| formula | space group | functional | result |
|---|---|---|---|
| BaPb₄Cl₁₀ | R-3m | hybrid DFT (HSE06) | calculated smallest direct band-gap energy E_g,dir 4.79 eV; calculated energy gap including spin-orbit interaction 3.70 eV; calculated minimum direct band gap with spin-orbit coupling 3.75 eV |
| V₄WFe | P4/mmm | DFT (r2SCAN) | bare conduction-electron plasma energy E_p 4.73 eV; lowest principal unscreened plasma frequency 3.10 eV; energy of the lowest-lying plasmon 12.83 eV; Q_LSP (−ε′/ε″) at 633 nm 0.01; percentage of solar radiation absorbed by an opaque slab 36 %; luminous transmittance of a 10 nm thick film 17 % |
| La₄C₂Br₅ | Immm | r²SCAN+rVV10 | bromine 4p occupation number per atom 5.3; DOS-weighted average of E − E_F over occupied Br 4p states -5.22 eV |
| C₁₁H₁₅N₅O₃S | P2₁ | r²SCAN+rVV10 | shortest C–S distance 1.75 Å |